compound; symmetry; case; functional; result; experimental value
Pb2TiMnO6 (lead titanium manganese oxide); P4/mmm, No. 123; (001) in-plane biaxial strain of +2%, no out-of-plane cell relaxation; GGA-PBE; "average nearest-neighbor distance 2.123 Å; smallest first-neighbour distance of manganese 1.899 Å; maximum distance from Mn to its first-shell neighbors 2.007 Å"; -
SnPtSe4 (tin platinum selenide); -; ultrathin sheet, +2% in-plane biaxial strain; GGA-PBEsol; "average nearest-neighbor distance 2.552 Å; thickness t measured between outermost atomic centres 2.934 Å; smallest first-neighbour distance of platinum 2.515 Å; maximum distance from Pt to its first-shell neighbors 2.524 Å"; -
YVB4 (yttrium vanadium boride); Pmmm, No. 47; fixed YNbB4 cell; GGA-PBEsol; "average nearest-neighbor distance 2.008 Å; mean distance d_avg of the 12 nearest atoms from the V site 2.493 Å"; -
Ni2Ge; P63/mmc; on the lattice of Ni2In; GGA-PBE; "average nearest-neighbor distance 2.540 Å; mean distance d_avg of the 11 nearest atoms from the Ge site 2.697 Å"; -
β-quartz SiO2; -; +2.4% strain along the [1-100] axis, no transverse cell relaxation; GGA-PBE; "average nearest-neighbor distance 1.632 Å; smallest first-neighbour distance of oxygen 1.629 Å; maximum distance from O to its first-shell neighbors 1.634 Å"; -
NbSe2 (niobium selenide); -; ultrathin sheet, uniaxial strain εyy = +0.5%, y in-plane and ⊥ shortest lattice vector; GGA-PBE; "average nearest-neighbor distance 2.615 Å; thickness t measured between outermost atomic centres 3.354 Å; smallest first-neighbour distance of selenium 2.615 Å; maximum distance from Se to its first-shell neighbors 2.619 Å; in-plane transverse strain -0.169 %"; -
MoSi3C4; Cm, No. 8; -3% strain along the [001] axis, no transverse cell relaxation; GGA-PBE; "average nearest-neighbor distance 1.892 Å; smallest first-neighbour distance of carbon 1.845 Å; maximum distance from C to its first-shell neighbors 2.114 Å"; -
Ga4SeS3; P3m1; -2.4% biaxial strain in the (0001) plane, other dimensions held; PBE+D3(BJ); "average nearest-neighbor distance 2.349 Å; smallest first-neighbour distance of gallium 2.326 Å; maximum distance from Ga to its first-shell neighbors 2.440 Å"; -
ordered AlTe0.5Se0.5; -; ultrathin sheet; GGA-PBEsol; "average nearest-neighbor distance 2.516 Å; thickness t measured between outermost atomic centres 5.267 Å; unit cell dimension a 3.897 Å; b lattice parameter 20.14 Å; mean distance d_avg of the 4 nearest atoms from the Al site 2.562 Å"; -
PtTi intermetallic; P213, No. 198; -; r2SCAN meta-GGA; "average nearest-neighbor distance 2.630 Å; unit cell dimension a 5.058 Å; mean distance d_avg of the 7 nearest atoms from the Ti site 2.703 Å"; -
cubic perovskite CsCdBr3; Pm-3m; on the lattice of CsGeBr3; r2SCAN meta-GGA; "average nearest-neighbor distance 3.008 Å; mean distance d_avg of the 6 nearest atoms from the Cd site 2.778 Å"; -
AuCu3Sn4 intermetallic; Pmma, No. 51; (001) in-plane biaxial strain of +2%, no out-of-plane cell relaxation; r2SCAN meta-GGA; "average nearest-neighbor distance 2.698 Å; smallest first-neighbour distance of gold 2.670 Å; maximum distance from Au to its first-shell neighbors 2.961 Å"; -
ordered MoSe0.5S1.5; -; ultrathin sheet, +1.6% in-plane biaxial strain; GGA-PBE; "average nearest-neighbor distance 2.443 Å; thickness t measured between outermost atomic centres 3.424 Å; smallest first-neighbour distance of selenium 2.554 Å; maximum distance from Se to its first-shell neighbors 2.557 Å"; -
VNbO4 (vanadium niobium oxide); Cmmm, No. 65; (100) in-plane biaxial strain of +1%, no out-of-plane cell relaxation; GGA-PBE; "average nearest-neighbor distance 2.008 Å; smallest first-neighbour distance of niobium 2.008 Å; maximum distance from Nb to its first-shell neighbors 2.022 Å"; -
SrZrTe6; -; sheet, +1.5% biaxial strain in its plane; GGA-PBEsol; "average nearest-neighbor distance 3.088 Å; thickness t measured between outermost atomic centres 9.061 Å; smallest first-neighbour distance of zirconium 2.941 Å; maximum distance from Zr to its first-shell neighbors 3.216 Å"; -
Mn2AsPTe6; -; ultrathin sheet; GGA-PBEsol; "average nearest-neighbor distance 2.525 Å; thickness t measured between outermost atomic centres 3.206 Å; unit cell dimension a 6.730 Å; mean first-shell distance ⟨R⟩ for the Te site 2.632 Å"; -
FePtGe2 (iron platinum germanide); P21, No. 4; (001) in-plane biaxial strain of +2.4%, no out-of-plane cell relaxation; GGA-PBE; "average nearest-neighbor distance 2.454 Å; smallest first-neighbour distance of iron 2.427 Å; maximum distance from Fe to its first-shell neighbors 2.807 Å"; -
IrNi2Cu2Al5; Cm; +2% biaxial strain in the (001) plane, other dimensions held; GGA-PBE; "average nearest-neighbor distance 2.483 Å; smallest first-neighbour distance of aluminum 2.421 Å; maximum distance from Al to its first-shell neighbors 3.176 Å"; -
MgSnN2; P3m1; on the lattice of MgGeN2; GGA-PBE; "average nearest-neighbor distance 1.972 Å; mean first-shell distance ⟨R⟩ for the Sn site 1.953 Å"; -
ordered GaP0.6As0.4; R3m, No. 160; fixed Al5P3As2 cell; GGA-PBE; "average nearest-neighbor distance 2.401 Å; mean distance d_avg of the 4 nearest atoms from the Ga site 2.423 Å"; -
TiSO5; Pnma; +1.6% biaxial strain in the (100) plane, other dimensions held; GGA-PBE; "average nearest-neighbor distance 1.575 Å; smallest first-neighbour distance of sulfur 1.467 Å; maximum distance from S to its first-shell neighbors 1.498 Å"; -
NiW intermetallic; P4/mmm, No. 123; under +2.4% shear between [100] and [001]; GGA-PBEsol; "average nearest-neighbor distance 2.607 Å; smallest first-neighbour distance of nickel 2.607 Å; maximum distance from Ni to its first-shell neighbors 2.652 Å"; -
ordered In0.5Ga0.5AlSe3; R3, No. 146; under +3.38% shear between [0001] and [1-100]; GGA-PBEsol; "average nearest-neighbor distance 2.537 Å; smallest first-neighbour distance of aluminum 2.510 Å; maximum distance from Al to its first-shell neighbors 2.663 Å"; -
B2NP; Cm, No. 8; +2.4% strain along the [001] axis, no transverse cell relaxation; PBE+D3(BJ); "average nearest-neighbor distance 1.622 Å; smallest first-neighbour distance of nitrogen 1.516 Å; maximum distance from N to its first-shell neighbors 1.561 Å"; -
Li4SrSe2I2; P4/mmm, No. 123; +2% strain along the [110] axis, no transverse cell relaxation; GGA-PBEsol; "average nearest-neighbor distance 2.692 Å; smallest first-neighbour distance of selenium 2.488 Å; maximum distance from Se to its first-shell neighbors 2.488 Å"; -
cubic PbTiO3; Pm-3m; started as Pm-3m; GGA-PBEsol; "average nearest-neighbor distance 2.123 Å; unit cell dimension a 3.921 Å; shortest interatomic distance involving Pb 2.773 Å"; a = 3.97 Å (cubic)
In4Al2N4AsP; Cm, No. 8; +3% strain along the [010] axis, no transverse cell relaxation; r2SCAN meta-GGA; "average nearest-neighbor distance 2.103 Å; smallest first-neighbour distance of arsenic 2.385 Å; maximum distance from As to its first-shell neighbors 2.592 Å"; -
CaCdGe (calcium cadmium germanide); P-62m, No. 189; fixed CaCdPb cell; GGA-PBEsol; "average nearest-neighbor distance 3.021 Å; mean distance d_avg of the 9 nearest atoms from the Ge site 3.159 Å"; -
BiAs3SeTe5; Cm, No. 8; fixed BiSb3SeTe5 cell; PBE+D3(BJ); "average nearest-neighbor distance 2.710 Å; mean first-shell distance ⟨R⟩ for the As site 2.890 Å"; -
In3Al3P4As2; Cm, No. 8; fixed In3Ga3P4As2 cell; GGA-PBE; "average nearest-neighbor distance 2.447 Å; mean distance d_avg of the 4 nearest atoms from the Al site 2.465 Å"; -
Mg2OsH6; Fm-3m; +2% biaxial strain in the (111) plane, other dimensions held; GGA-PBEsol; "average nearest-neighbor distance 1.844 Å; smallest first-neighbour distance of hydrogen 1.699 Å; maximum distance from H to its first-shell neighbors 1.699 Å"; -
ordered W0.5Mo1.5N; Imm2, No. 44; (001) in-plane biaxial strain of +3%, no out-of-plane cell relaxation; GGA-PBEsol; "average nearest-neighbor distance 2.102 Å; smallest first-neighbour distance of tungsten 2.091 Å; maximum distance from W to its first-shell neighbors 2.165 Å"; -